| compound | symmetry | functional | magnetization M [μB/atom] |
|---|---|---|---|
| rhombohedral Zn3Cd2Ir | R-3m | DFT-r2SCAN | 0.00 |
| hexagonal InCu2Y | P63/mmc | DFT-r2SCAN | 0.00 |